Calculated properties

Compound & Space group & Theory & ΔE relative to the Pnnm configuration [meV atom⁻¹] \\
\hline
WSeTe & Pnma & rev-vdW-DF2 & 5.297 \\